When a-Fe$_{82}$Ni$_5$B$_{13}$ (at.%) is calculated with r2SCAN (remark: a learned potential made the glass), the dens. is 7.516 g/cm3, the average CN is 12.3, the bond length (mean) is 2.506 angstrom and the ΔE$_{form}$ is 0.0665 eV/atom.
When amorphous Co83Zr12Ni5 is calculated with r2SCAN (remark: a learned potential made the glass), the dens. is 8.533 g/cm3, the average CN is 12.4, the bond length (mean) is 2.588 angstrom and the ΔE$_{form}$ is 0.00504 eV/atom.
We ran a learned potential on melt-quenched amorphous Ge$_{11.5}$As$_{37}$Sb$_{10}$Se$_{41.5}$ (at.%) and found that its dens. is 4.563 g/cm3, its number density n is 33.92 atoms/nm³ and its mean coordination number (MCN) is 2.738.
We ran r2SCAN on a-Zr$_{79}$Ir$_{21}$ (at.%) (remark: a learned potential made the glass) and found that its dens. is 8.735 g/cm3, its average CN is 12.4, its bond length (mean) is 3.120 angstrom and its ΔE$_{form}$ is -0.369 eV/atom.